Calculations on the reaction SiH2(NEt2)2 → SiH(NEt2)2* + H* (SiH2(NEt2)2 = bis(diethylamino)silane) at a full inhibitor layer of aniline (bound by aniline → C6H6N* + ½ H2; 2.7 per nm²), less one molecule per cell, on clean W(110) surface (1.48 nm² cell) with optB88-vdW//r²SCAN+rVV10 (remark: not checked against measurements; an unconfirmed saddle) yield an apparent barrier (transition state vs. separated reactants) of -2.03 eV and a change in transition-state energy due to the inhibitor (inhibited − uninhibited, most favorable site on each) of 1.26 eV.
Calculations on the reaction [C6H5N]H* + LaCp3 → [C6H5N]La(C5H5)2* + CpH (LaCp3 = tris(cyclopentadienyl)lanthanum) at a full inhibitor layer of aniline (bound by aniline → C6H6N* + ½ H2; 4.5 per nm²), less one molecule per cell, on pristine (100) surface of TiN (1.78 nm² cell) with rev-vdW-DF2//r²SCAN+rVV10 (remark: not checked against measurements; from a constrained structure, not a true saddle) yield an apparent barrier (transition state vs. separated reactants) of 2.24 eV and a transition-state energy relative to the adsorbed state of 3.09 eV.
Calculations on the reaction O-H* + HfCl4 → O-HfCl3* + HCl at a full inhibitor layer of FC6H4NH2 (bound by FC6H4NH2 + OH* → C6H5NF* + H2O; 3.3 per nm²) on OH-terminated amorphous HfO2 (6.7 OH nm⁻²) (1.19 nm² cell) with HSE06-D3(BJ)//r²SCAN+rVV10 (remark: not checked against measurements; from a constrained structure, not a true saddle; one patch of a glass that a learned potential made; the top may be a constrained point on the way into the layer) yield an apparent barrier (transition state vs. separated reactants) of -0.57 eV and a change in transition-state energy due to the inhibitor (inhibited − uninhibited, most favorable site on each) of 1.20 eV.
With rev-vdW-DF2//r²SCAN+rVV10, we obtain for the reaction [C4H10O3Si]H* + RuO4 → [C4H10O3Si]ORuO2(OH)* at a full inhibitor layer of butyltrihydroxysilane (bound by Si(nBu)(OH)3 → SiC4H11O3* + ½ H2; 5.4 per nm²) on clean Cu(111) surface (1.48 nm² cell) (remark: not checked against measurements; the reference layer relaxed to a lower form) an apparent barrier (transition state vs. separated reactants) of 0.91 eV, a transition-state energy relative to the adsorbed state of 1.28 eV and a ΔE_rxn (separated reactants → adsorbed products) of -0.60 eV.